GGA-PBEsol gives MnHfBa2O6 (Fm-3m, #225) (remark: not the ground state; doubtful) an electron effective mass of 0.86 m0.
r²SCAN gives AlIn2Sc2N5 (R-3m, #166) an electron effective mass of 0.49 m0.
r²SCAN predicts that Mg4STeSe2 (Amm2, #38) has an electron effective mass of 0.24 m0.
PBEsol+D3(BJ) gives MgCd4STe4 (R3m, #160) an electron effective mass of 0.08 m0.
HSE gives SnIn2CdO6 (R-3, #148) an electron effective mass of 0.22 m0.
vdW-DF-cx gives AgScO2 (P6_3/mmc, #194) (+0.5% biaxial strain in the (0001) plane) an electron effective mass of 0.57 m0.
GFN1-xTB (tight binding) gives B4As3P (P-43m, #215) an electron effective mass of 0.36 m0.
r²SCAN+D3(BJ) gives Au2P2SeS3 (P1) (remark: doubtful) an electron effective mass of 0.37 m0.